Calculated properties

Calculations on TaTiPtAl3 (P-3m1) (P-3m1 order with 62% unlike pairs) with PET-MAD-S 1.6 (machine-learned potential) yield a volume of 15.4 Å³/atom.